MgCd₂ZnTe₄ in I4̄
functional: HSE06
magnetization M: 0.0 μB/atom

NaMo₃Se₃ in P6₃/m
functional: r²SCAN+rVV10
magnetization M: 0.0 μB/atom

zincblende cadmium sulphide in F4̄3m
functional: r²SCAN+rVV10
magnetization M: 0.0 μB/atom

orthorhombic palladium diselenide in Pbca
functional: HSE06+D3
magnetization M: 0.0 μB/atom